Calculated properties

| crystal | symmetry | system | method | computed VBM–CBM gap [eV] |
|---|---|---|---|---|
| AgScSeTe | R-3m, rhombohedral | pressurized to 1.5 GPa | r2SCAN+SOC | 1.10 |